Simulation summary

r²SCAN predicts that monoclinic Ni<sub>6</sub>Cu<sub>4</sub>Sn<sub>3</sub>Bi in Cm has a unit-cell edge length a of 8.371 Å, a b of 3.864 Å and a unit-cell parameter c of 12.70 Å.

r²SCAN gives a neutral vacant Ga site (site 2 of 3) in monoclinic Ga<sub>3</sub>Al<sub>2</sub>BAs<sub>6</sub> in C2 (72 atoms/cell) a mean outward relaxation of the nearest neighbours around the defect of -0.188 Å and a max. displacement of host atoms of 0.272 Å.